First-principles data

* Pd$_{2}$PrP$_{2}$ [I4/mmm]: r2SCAN bulk modulus K 136 GPa
* half-Heusler RhZrSb: r2SCAN bulk modulus K 149 GPa
* Th3Pd2Si4 [C2/m]: r2SCAN bulk modulus K 128 GPa
* ZrHfSeS$_{5}$ [Pm]: r²SCAN+rVV10 bulk modulus K 42 GPa
* KNi$_{3}$P$_{3}$O$_{11}$ [P2$_{1}$/c]: r²SCAN+U bulk modulus K 86 GPa
* Ti$_{5}$MgN$_{6}$ [C2/m]: r2SCAN bulk modulus K 274 GPa
* Sc$_{2}$MnO$_{4}$ [Fd$\bar{3}$m]: r²SCAN+U bulk modulus K 157 GPa
* VTiO$_{3}$ [R$\bar{3}$]: r2SCAN bulk modulus K 205 GPa